First-principles data

compound  symmetry  functional  result
monoclinic UPb2RbBr8  P2/m, #10  hybrid DFT (HSE06)  theoretical smallest valence-to-conduction band separation at the same k-point 2.12 eV
MnO(PO4)  C2/c  r²SCAN+U  minimum phosphorus–oxygen bond distance d$_{min}$ 1.53 Å; minimum manganese–oxygen bond distance d$_{min}$ 1.86 Å
monoclinic YAg$_{2}$BiSe$_{4}$  P2/m  DFT (r2SCAN)  average Bader charge of Ag 0.43 e; average Bader charge of Y 1.97 e; average Bader charge of Bi 1.14 e; average Bader charge of Se -0.99 e
TiRh4Ir  Cmmm  DFT (r2SCAN)  N(E$_{F}$) with SOC 0.94 per eV per atom; binding energy per atom relative to free atoms (SOC included) 5.81 eV atom⁻¹